First-principles data

rev-vdW-DF2 gives Ru(CH3C(O)CHC(CH2)O)(acac)2 adsorbed on Ru(0001) precovered with 15.7 Si per nm² (1.59 nm² cell, acac: acetylacetonate) (remark: this method missed its lab check on clean surfaces; close to its periodic image, so may depend on the cell's size; the search may have missed a lower arrangement of the layer; it binds differently on the clean surface) a change in adsorption energy from the clean surface (positive if weaker) of 1.24 eV.
rev-vdW-DF2 gives Rh(CH₂CHCH₂)₃ adsorbed on CH₂CHCH₂-precovered Rh(111) with 3.2 CH₂CHCH₂ per nm² (1.57 nm² cell) (remark: this method missed its lab check on clean surfaces; it may split as it lands; it binds differently on the clean surface) a change in adsorption energy from the clean surface (positive if weaker) of 0.85 eV.
RPBE//rev-vdW-DF2 gives CH3 adsorbed on Al-terminated θ-CuAl2(001) precovered with 2.2 acac per nm² (1.83 nm² cell, acac: acetylacetonate) (remark: the same calculation in rev-vdW-DF2 missed its lab check on clean surfaces; the surface itself rearranges; the layer rearranges into a higher form than its reference, and a lower one may exist; the layer has a lower arrangement that the search missed; the clean surface's cell may differ in width) a change in adsorption energy from the clean surface (positive if weaker) of 0.66 eV.
optB88-vdW//rev-vdW-DF2 gives H adatom on Mo(110) already carrying 1.7 C₆H₆ species/nm² (1.75 nm² cell) (remark: the same calculation in rev-vdW-DF2 missed its lab check on clean surfaces; the clean surface's cell may differ in width) a change in adsorption energy from the clean surface (positive if weaker) of -0.02 eV.
RPBE//rev-vdW-DF2 gives H adatom on Ir(111) already carrying 5.6 CO species/nm² (1.61 nm² cell) (remark: the same calculation in rev-vdW-DF2 missed its lab check on clean surfaces; the clean surface's cell may differ in width) a change in adsorption energy from the clean surface (positive if weaker) of 0.08 eV.
optB88-vdW//rev-vdW-DF2 gives MoO2Cl2 adsorbed on Si-terminated tetragonal MoSi2(112) precovered with 16.9 Si per nm² (1.24 nm² cell) (remark: the same calculation in rev-vdW-DF2 missed its lab check on clean surfaces; the surface itself rearranges; the layer rearranges into a lower form than its reference; an adsorbed state may be short-lived; the layer has a lower arrangement that the search missed) a change in adsorption energy from the clean surface (positive if weaker) of 0.53 eV.
optB88-vdW//rev-vdW-DF2 gives Ni(Me-amd)2 adsorbed on Al/Ni-terminated NiAl(110) precovered with 21.9 Ni per nm² (1.64 nm² cell, Me-amd: N,N'-dimethylacetamidinate) (remark: the same calculation in rev-vdW-DF2 missed its lab check on clean surfaces; the surface itself rearranges; the program warned about an electronic state; it binds differently on the clean surface) a change in adsorption energy from the clean surface (positive if weaker) of -0.52 eV.
RPBE//rev-vdW-DF2 gives atomic H adsorbed on Si-terminated CoSi2(111) precovered with 2.0 Co(Cp) per nm² (1.49 nm² cell) (remark: the same calculation in rev-vdW-DF2 missed its lab check on clean surfaces; the clean surface's cell may differ in width) a change in adsorption energy from the clean surface (positive if weaker) of 0.14 eV.